DFT results

Q: What does r²SCAN give for Rh$_2$CuSi (Fm$\bar{3}$m)?
A: The colour CIELAB (L*) is 79, the colour CIELAB (a*) is -1, the colour CIELAB (b*) is 7 and the colour CIELAB (C*) is 7.

Task: estimate the r²SCAN result for Nb$_5$RuPt$_4$ (P4/mmm).
Answer: plasma frequency 5.58 eV, rms Fermi velocity 5.00 ×10⁵ m/s, resistivity times mean free path 8.71 ×10⁻¹⁶ Ω m², lowest plasma frequency 3.64 eV, highest plasma frequency 6.33 eV and resistivity times mean free path along best axis 6.77 ×10⁻¹⁶ Ω m²